{"formula": "MgOsGe2", "sg": "Cmcm", "xc": "derived from the RPA on formation and cohesion (on PBEsol's orbitals)", "RPA-calculated energy of formation per atom of magnesium [eV]": -0.65}